First-principles data

| crystal | method | remark | result | expt. |
|---|---|---|---|---|
| tantalum diboride (10-12) on top of iron(100) | r2SCAN+rVV10 | - | work of separation 4.28 J/m²; shortest distance across 2.02 Å; contact potential 0.29 eV | - |
| C2/m Ga2O3(100) on F-43m GaN(110) | r2SCAN+rVV10 with HSE06 band edges | - | valence offset (film less substrate) -1.48 eV; conduction offset (film less substrate) -0.32 eV | the interface of GaN with Ga2O3: valence band offset = 1.4 eV (GaN's edge is the higher, polycrystalline Ga2O3, by oxidation, XPS Kraut method), conduction band offset = 0.3 eV (Ga2O3's edge is the higher, electron-beam evaporated Ga2O3, XPS) |
| In0.0625Al0.9375N/Al0.0625Ga0.9375N on GaN(0001) | HSE06 + spin-orbit coupling | this method failed a lab check: barrier for holes | hole barrier from the first layer into the second -0.472 eV | - |
| magnesium germanium arsenide (110)/germanium(110) heterostructure | r2SCAN+rVV10 with HSE06 band edges | not checked against measurements | valence offset (film less substrate) -0.89 eV; conduction offset (film less substrate) -0.05 eV | - |
| lanthanum oxyfluoride (001) on top of dimolybdenum nitride (001) | r2SCAN+rVV10 | an idealized interface; this method failed its lab check | inverse interface capacitance with relaxed ions 0.0 m²/F; added equivalent oxide thickness with relaxed ions 0.0 Å | - |
| indium arsenide–In0.9375Al0.0625As0.8125P0.1875 heterointerface, (001) orientation, at the in-plane lattice constant of InAs | HSE06 + spin-orbit coupling | - | electron barrier from the first layer into the second 0.165 eV; hole barrier from the first layer into the second 0.051 eV; calculated first layer's gap 0.300 eV; calculated second layer's gap 0.516 eV | - |
| Hf3Rh5/gallium nitride (000-1) contact | r2SCAN with HSE06 band edges | this method failed its lab check | electron barrier 1.08 eV; hole barrier 2.07 eV | - |
| LaOs2/gallium nitride (0001) contact | r2SCAN with HSE06 band edges | this method failed its lab check | electron barrier 0.37 eV; hole barrier 2.79 eV | - |